Calculated properties

tetragonal Co<sub>2</sub>PdSi<sub>2</sub> [P4/mbm], Si-site Ge (Ge<sub>Si</sub>), 1 in 12 | r²SCAN+SOC (remark: doubtful: it includes the strain energy of another functional's geometry) | substitution energy E<sub>sub</sub>: 0.9 eV
rhombohedral ordered BaGa<sub>0.5</sub>Al<sub>0.5</sub> [R3m], Ga-site Cu (Cu<sub>Ga</sub>), 1 in 7 | PET-OMAD-S (machine-learned potential) | substitution energy E<sub>sub</sub>: 0.9 eV
L12 PtCu<sub>3</sub>, Cu-site Mo (Mo<sub>Cu</sub>), 1 in 24 | rev-vdW-DF2 (remark: doubtful: it includes the strain energy of another functional's geometry) | substitution energy E<sub>sub</sub>: 0.6 eV
2H-barium nickel trioxide, silicon-for-oxygen substitution, sublattice concentration 1/18 | HSE06 hybrid DFT (remark: doubtful: it includes the strain energy of another functional's geometry) | substitution energy E<sub>sub</sub>: -1.3 eV
HfZrTi4N6 [P3m1], F substituting for N (site 2 of 6), 1 in 24 | GGA-PBEsol | substitution energy E<sub>sub</sub>: 0.6 eV
C40 CrSi<sub>2</sub>, Cr-site Ta (Ta<sub>Cr</sub>), 1 in 9 | SevenNet-0 (machine-learned potential) | substitution energy E<sub>sub</sub>: 0.2 eV
monoclinic Ba<sub>2</sub>ZnO<sub>3</sub> [C2/c], Zn-site Pd (Pd<sub>Zn</sub>), 1 in 4 | HSE06 hybrid DFT | substitution energy E<sub>sub</sub>: 3.0 eV
Cu4ZnSn [F-43m], Ga substituting for Sn, 1 in 4 | GGA-PBEsol (remark: doubtful) | substitution energy E<sub>sub</sub>: 0.3 eV
orthorhombic ordered ScSe<sub>0.75</sub>S<sub>0.25</sub> [Cmmm], Se-site Cl (Cl<sub>Se</sub>) (site 2 of 2), 1 in 12 | MACE-MPA-0 (machine-learned potential) | substitution energy E<sub>sub</sub>: 0.9 eV
tetragonal V<sub>2</sub>Al<sub>3</sub> [P4/m], Al-site Ge (Ge<sub>Al</sub>) (next to 6 Al and 6 V), 1 in 18 | PET-MAD-S 1.6 (machine-learned potential) | substitution energy E<sub>sub</sub>: 0.3 eV
rhombohedral HfNi<sub>4</sub>Al<sub>3</sub> [R-3m], Al-site Ga (Ga<sub>Al</sub>) (8-fold site), 1 in 12 | SOGGA | substitution energy E<sub>sub</sub>: 0.5 eV
orthorhombic Sc<sub>4</sub>In<sub>3</sub>N<sub>7</sub> [Imm2], N-site C (C<sub>N</sub>) (site 3 of 7), 1 in 14 | HSE06 hybrid DFT (remark: doubtful: it includes the strain energy of another functional's geometry) | substitution energy E<sub>sub</sub>: 4.1 eV
cubic Ba<sub>2</sub>ZnSn [Fm-3m], Ba-site Ca (Ca<sub>Ba</sub>), 1 in 16 | GGA-PBEsol | substitution energy E<sub>sub</sub>: 0.0 eV
rhombohedral Sc<sub>2</sub>Ru<sub>3</sub>Ni [R-3m], Sc-site Hf (Hf<sub>Sc</sub>), 1 in 8 | r2SCAN meta-GGA | substitution energy E<sub>sub</sub>: 0.1 eV
Ag3Cu3P2S8 [P1], Co substituting for Cu (site 2 of 3), 1 in 6 | GGA-PBEsol | substitution energy E<sub>sub</sub>: 0.8 eV
Mn2CoAl [F-43m], Zr substituting for Mn (next to 4 Co and 4 Mn), 1 in 16 | PET-OMat-S (machine-learned potential) | substitution energy E<sub>sub</sub>: 0.1 eV